* Mg3BiN (space group Pm-3m): r2SCAN bulk modulus 81 GPa
* Ca4Cd3ZnHf8O24 (space group Pmc21): r2SCAN bulk modulus 178 GPa
* B4ON3F (space group Pnma): r2SCAN+rVV10 bulk modulus 65 GPa
* Ba2NdAg2 (space group P4/mbm): PBEsol bulk modulus 31 GPa